[rev-vdW-DF2] decomposition of adsorbed CHC(C)C to adsorbed CCC and adsorbed CH on the Ru(10-15) surface (remark: not checked against measurements): reaction energy (each species adsorbed separately) = -0.85 eV
[RPBE//r2SCAN+rVV10] clean Mo(110) surface, etch step Cl2(g) → 2 Cl (each on 3 Mo) (Cl2 breaking its Cl-Cl bond), surface area of 1.12 nm² per cell (remark: not checked against measurements): reaction energy (from the separated reactants to the product) = -5.11 eV